Computed values

* Si3Ge (P-4m2) with In on 1.56% of the Ge sites (1.9×10²⁰ cm⁻³), ordered alloy, periodic array of neutral dopants, at the undoped r2SCAN lattice, no spin-orbit coupling: LAK on r²SCAN geometries (remark: not checked against measurements) E_VBM − EF (pristine host, rigid bands, equal hole concentration) 0.120 eV, rigid-band density of states at the Fermi level of the undoped host at the same hole concentration 2.6e+21 per eV per cm³
* amorphous InGaZnO4 of low density (5.24 g/cm³), H atom (neighbours In at 1.79 Å (which has 4 O); nearest O at 2.79 and 2.79 Å) at interstitial H (charge -1; as H on metal; nearest metals In at 1.8 Å, In at 2.8 Å, Ga at 3.0 Å, Zn at 3.2 Å and In at 3.3 Å): LAK on r²SCAN geometries (remark: such values missed their lab check, which had only other elements; a learned potential made the glass; usually not the lowest form at this charge; includes a lasting rearrangement of the glass) quadrupolar coupling C_Q(²H) 0.048 MHz, electric-field-gradient (EFG) asymmetry η 0.15
* β-Si3N4(0001) covered with NH2 (6.0 nm⁻²) and NH (6.0 nm⁻²), band of the symmetric N-H stretch of hydrogen-bonded NH2 bonded to Hf and Si (one mode per cell) at the reacting site after the step N-H* + Hf(OMe)4 → N-Hf(OMe)3* + MeOH, cell area 1.5 nm²: r²SCAN+rVV10 (remark: such values missed their lab check in r2SCAN+rVV10; the product may have lower forms) vibrational frequency in the harmonic approximation 3401 cm⁻¹, harmonic wavenumber ν̃ of the deuterated analogue (D instead of H) 2462 cm⁻¹
* the gas-phase dissociative ionization e⁻ + BH2(NHMe) → BH(NHMe) + H⁺ + 2 e⁻: r²SCAN-D4//ωB97X-D3(BJ) (remark: not checked against measurements) thermochemical onset at 0 K 17.90 eV
* Ta(N(CH3)2)5(NH) adsorbed on N-terminated ε-TaN(10-11): r²SCAN+rVV10//rev-vdW-DF2 (remark: the same calculation in rev-vdW-DF2 missed its lab check) formation energy taking Ta(s), CH4(g), NH3(g) and H2(g) as the reference states 5.39 eV
* H–Si(110) (every top-layer Si singly H-terminated), reaction PH3 → PH2* + H* (opening one of the surface's Si-Si bonds), 1.25 nm² slab cell, gas phase at 10 Pa: transition-state theory on optB88-vdW//r²SCAN+rVV10 (remark: r2SCAN+rVV10 missed its lab check on sticking probabilities) Arrhenius Ea of the reaction from the adsorbed state at 250 °C 1.83 eV, log10[k(250 °C)/s⁻¹] for the adsorbed precursor state reacting -6.7, lg(k_rev/s⁻¹), T = 250 °C -1.5, log10 of the one-way (forward) rate per site in s⁻¹ at 250 °C, with no reverse reaction -14.5
* reaction CH3C(CH)CC(CH2)CH3* + O* → CH3C(CH)CC(CH)CH3* + OH* on the Ru(10-11) surface: RPBE//rev-vdW-DF2 (remark: not checked against measurements) surface reaction energy ΔE, each adsorbate in its own cell 0.19 eV
* one Ga atom on free-standing monolayer 1T-SnS2 with one S vacancy in the upper face: rev-vdW-DF2 on r²SCAN+rVV10 geometries (remark: the same calculation in r2SCAN+rVV10 missed its lab check) E_sheet + E_free atom − E_sheet+atom at the most stable site 3.23 eV, energy of the transition state for crossing the sheet, with the free atom as zero -1.26 eV, most favorable site energy, adatom on the perfect sheet as reference -0.81 eV, relative energy of the pass-through transition state (zero: adatom on pristine sheet) 1.15 eV
* half-Heusler MgNiBi, r2SCAN lattice parameters and atomic positions: DFT-PBEsol vF (Fermi-surface average) 7.23 ×10⁵ m/s
* surface step SiHCl(ads) → SiCl(ads) + H(ads) on CsCl-structured RuSi(110) with mixed Ru/Si termination: RPBE//rev-vdW-DF2 (remark: not checked against measurements) surface reaction energy ΔE, each adsorbate in its own cell 0.02 eV
* bare monoclinic HfO2(-111), C atom (bonded to 3 H and N; one of 4 alike) of intact adsorbed SiMe2(NMe2)2, coverage 0.76 per nm²: r²SCAN+rVV10 (remark: at best metastable, as a reacted form is lower) minimum bond distance r_min(C–H) 1.09 Å, C-H bond length (max) 1.10 Å, bond length d(C-N) 1.48 Å, height relative to the topmost heavy atom of the surface before adsorption 2.4 Å
* bare (10-10)-oriented GaN substrate, etch step CH3Cl(g) → CH3 (on 1 N) + Cl (on 1 Ga) (CH3Cl breaking its C-Cl bond), 0.99 nm² surface cell: transition-state theory on r²SCAN+rVV10 (remark: not checked against measurements) log10 of the reaction rate per free site in s⁻¹ from the gas phase at 1 Torr and 250 °C -3.4, log10 of the reaction rate per free site in s⁻¹ from the gas phase at 1 Torr and 600 °C -1.1, log10 of the rate constant in s⁻¹ for passage from the adsorbed state through the TS at 25 °C -10.7, log10 of the rate constant in s⁻¹ for passage from the adsorbed state through the TS at 250 °C -1.0, log10 of the rate constant in s⁻¹ for passage from the adsorbed state through the TS at 600 °C 4.2
* Mo (space group Im-3m, cubic), Mo-site Ti impurity at the screw dislocation (b = 1/2⟨111⟩), Burgers vector b = 1/2⟨111⟩, ξ = ⟨111⟩, linear defect density of 1 per 8.1 Å: RPBE on PBEsol geometries (remark: the same calculation in r2SCAN missed its lab check in other metals; only the best place tried, as it's hardly bound or is repelled) dislocation binding energy Eb (Eb > 0 means attraction) 0.03 eV
* F-doped silicon oxide (SiOF) with 7 at.% F (amorphous Si36F8O68 model), one NO molecule: r²SCAN on r²SCAN+rVV10 geometries (remark: not checked against measurements; the glass is a bond-switching model; the search can miss sites where the gas takes an electron or reacts; in some cells a lower path may be missing) overall permeation barrier along the optimal minimum-energy path (MEP) through the glass, referenced to the isolated gas species (5-cell median) 0.56 eV, 5-cell median of the bottleneck energy on the easiest diffusion path through the glass, relative to the most stable site 0.67 eV
* amorphous In-Ga-Zn oxide (In:Ga:Zn = 5:1:3), In atom (bonded to 6 O; 3.37 Å from the defect) at interstitial H (charge +1; as a hydroxyl; nearest metals In at 2.3 Å, In at 2.5 Å, In at 2.6 Å, Ga at 2.6 Å and In at 3.2 Å): DFT (r2SCAN) (remark: not checked against measurements; a learned potential made the glass; without the cell's charged background, about 0.2 eV higher per unit of positive charge; with the core hole its sign may differ) In 1s BE shift (initial state only) vs. mean In BE of the defect-free film 0.07 eV, initial-state In 1s core-level shift (CLS) from the same atom's binding energy in the pristine structure 0.09 eV
* single gas-phase pair of neutral Sc and Ga atoms, most stable electronic state found: scalar-relativistic r²SCAN HOMO eigenvalue at an interatomic distance of 0.5 Å -3.75 eV, HOMO eigenvalue at an interatomic distance of 0.6 Å -3.37 eV, HOMO eigenvalue at an interatomic distance of 0.7 Å -3.82 eV, HOMO eigenvalue at an interatomic distance of 0.8 Å -3.72 eV, HOMO eigenvalue at an interatomic distance of 0.9 Å -3.30 eV, HOMO eigenvalue at an interatomic distance of 1 Å -2.82 eV
* non-crystalline In–Ga–Zn oxide with [In]:[Ga]:[Zn] = 5:1:6, O atom (neighbours Ga at 1.91 Å (which has 3 O), Zn at 1.96 Å (4 O), Zn at 2.02 Å (4 O), Zn at 2.05 Å (4 O); 2.48 Å from the defect) at an O vacancy (charge 0; the missing O was bonded to 1 In, 1 Ga and 2 Zn; nearest metals Ga at 1.5 Å, In at 2.0 Å, Zn at 2.1 Å, Zn at 2.8 Å and Zn at 2.9 Å), spectrum broadened by 1 eV, photon energies calibrated using the experimental ZnO peak: r²SCAN with a full core hole (remark: such values missed their lab check; a learned potential made the glass) rising-edge energy at 0.25 Mb in the O K-edge absorption spectrum 532.59 eV, spectral centroid Ec of the oxygen K-edge absorption in the range 528 to 548 eV 538.56 eV, O K-edge XANES peak energy (peak 1 of 2) 536.1 eV, O K-edge absorption peak energy (2nd of 2 peaks) 543.6 eV
* aqueous cleavage of the Si-O bond of Si(C2H5)(OH)2-OSiH3 (a cluster model of a low-k film or a silane's monolayer) by water, +3 explicit H2O, pure H2O, associative: ωB97M-V/C-PCM//B3LYP-D4 (remark: this method missed its lab check) Gibbs free energy barrier at 25 °C (largest rise from the reactants or any preceding minimum) 116.7 kJ mol⁻¹, log10 of the pseudo-first-order Eyring rate constant per bond in s⁻¹ at 25 °C in pure water -7.6
* substitutional Sn on the S site in freestanding 1T-SnS2 monolayer: hybrid DFT (HSE06) (remark: such sites, shapes and spins missed their lab check) total spin moment, charge state +2 0.0 μB, total spin moment, charge state +1 1 μB, total spin moment, charge state 0 0.0 μB, total spin moment, charge state -1 1 μB, total spin moment, charge state -2 0.0 μB
* an isolated pair of neutral In and Ta atoms, lowest electronic state found, positive if the Ta end is positive: scalar-relativistic r²SCAN dipole moment at a separation of 2.6 Å 0.08 D
* the reaction CH* → C* + H* on Al/Ni-terminated NiAl(110): optB88-vdW//rev-vdW-DF2 (remark: not checked against measurements) surface reaction energy ΔE, each adsorbate in its own cell 0.32 eV
* wurtzite AlN co-doped with Mg (12.5% of cation sites) and Hf (12.5% of cation sites), unstressed, one Al36Mg6Hf6N48 SQS, +P to −P along the lowest unconstrained path located, 48 f.u. switched: r²SCAN+rVV10 (remark: not checked against measurements) barrier height for polarization switching 66.2 meV per formula unit
* gaseous AlMe(OH2), name: aqua(methyl)aluminium: PBE0-D3(BJ)//ωB97X-D3(BJ) (remark: not checked against measurements; more diffuse functions might bind the anion more; the ion is at best metastable) VDE of the anion (dissociated into weakly bound fragments) 0.46 eV
* the gas-phase dissociation NiCp(OH)⁺ → Ni(OH)⁺ + Cp: ωB97M-V//ωB97X-D3(BJ) (remark: not checked against measurements; spin-contaminated) E_diss at 0 K 3.58 eV